Simulation summary

The zirconium interstitial in theta-aluminium oxide (C2/m, No. 12) (most stable configuration on the diffusion path) was studied in HSE06 (remark: a rival form or path lies close; not checked against measurements), where its minimum eigenvalue of the elastic dipole tensor P(q = +2), electron chemical potential at the VBM (positive for a defect that expands the host) equals 25.3 eV, its P2 (principal elastic dipole components ordered P1 ≤ P2 ≤ P3, positive = expansive), q = +2, EF = E_VBM equals 31.9 eV and its most positive principal value of the elastic dipole tensor for charge state +2, Fermi level pinned at the VBM (positive for an expansive defect) equals 37.0 eV.